Simulation summary

We ran HSE06 on Cd2SbCl [I-42d, no. 122] and found that its calculated bandgap energy is 1.05 eV. When PtCa3Sr [Cm, no. 8] is calculated with r²SCAN, the density of states at the Fermi energy is 0.54 per eV per atom. When C15 ZrV2 [Fd-3m] is calculated with r²SCAN, the Re(ε) at 633 nm is -0.72 and the Im(ε) at 633 nm is 35. When CrVO3 [P1] is calculated with r²SCAN+U shifted to the HSE06 gap, the refractive index in the long-wavelength limit is 2.34, the electronic contribution to the dielectric constant is 5.50, the refractive index at 589 nm is 2.50, the birefringence in the long-wavelength limit is 0.026, the birefringence at 589 nm is 0.051 and the photon energy hν at the 1 per micron onset of direct absorption is 2.48 eV.